Calculated properties

crystal & space group & case & theory & remark & result \\
\hline
As1 Ni1 Se1 & No. 198 & r²SCAN geometry & DFT-PBEsol & - & mean Fermi velocity v$_F$ 4.21 ×10⁵ m/s \\
4H-carborundum & - & Co incorporated on the Si sublattice (CoSi), 4H polytype, charge 0, spin 1/2, on the hexagonal site of Si, about Cs symmetry, nucleus: C with 3 Si at 1.88 to 1.90 Å and 1 Co at 1.93 Å, 1.93 Å from the atom with the most spin & DD-PBE0 on HSE06 geometries & may be spin-contaminated & A$_{iso}$(¹³C) -22.1 MHz; b(¹³C) (where A∥ = a + 2b) -7.66 MHz; integrated spin magnetization in the atom's Voronoi volume -0.072 electrons \\